[r²SCAN+rVV10] bare Ru(0001) surface, reaction Co(CO)3(NO) → Co(CO)2(NO)* + CO* at a full inhibitor layer of (dimethylamino)trimethylsilane (bound by SiMe3(NMe2) → SiC5H14N* + ½ H2; 1.9 per nm²), 1.57 nm² cell (remark: the inhibitors move aside, over an unknown barrier): Bader charge of the reacting Ru atom at the transition state = 0.23 e, Bader charge of the reacting Co atom at the transition state = 0.64 e, Bader charge of the reacting C atom at the transition state = 0.47 e